According to HSE06, P substituting for S in CsLi3S2 (P-3m1) (1 in 12) has a calculated E_LUMO − E_HOMO of 1.358 eV, a net μ_spin per cell of 1 μ_B and a maximum local spin moment of 0.373 μ_B.